{"formula": "diamond-cubic Ge", "sg": "Fd-3m", "case": "N on Ge's site next to N on Ge's site, at the measured lattice, charge 0", "xc": "DFT-r2SCAN", "avg. Bader charge (6 Ge sites, 2.9 Å from defect center) [e]": 0.51, "avg. Bader charge (2 Ge sites, 4.0 Å from defect center) [e]": -0.01, "avg. Bader charge (6 Ge sites, 5.1 Å from defect center) [e]": -0.02}